Computed values

cation-codoped polar orthorhombic Hf0.5Zr0.5O2 containing Sr (6.25% of cation sites) and Nb (12.5% of cation sites), stress-free, one quasi-random Hf13Zr13Nb4Sr2O64 cell, uniform polarization reversal with the polar and spacer layers swapping roles by r2SCAN+rVV10 (remark: another path to the same state is lower) -> volume per cation site (at the transition state) 35.78 Å³, computed band gap (at the transition state) 3.64 eV